Compound & Space group & System & Method & Remark & ¹⁷⁷Hf principal hyperfine coupling constant (smallest in magnitude) [MHz] & Hafnium-177 hyperfine interaction tensor eigenvalue with the middle absolute value [MHz] & Largest-magnitude principal value of the ¹⁷⁷Hf hyperfine tensor [MHz] \\
\hline
monoclinic HfO2 & P21/c & interstitial Ni, charge +1, spin 1/2, about Ci symmetry, nucleus: Hf with 7 O at 2.03 to 2.28 Å, 4.72 Å from the atom with the most spin, mean of 2 alike & HSE06 hybrid DFT & hardly checked against measurements for such a metal; the isotropic part lacks core polarization & -1.14 & -1.17 & -1.19 \\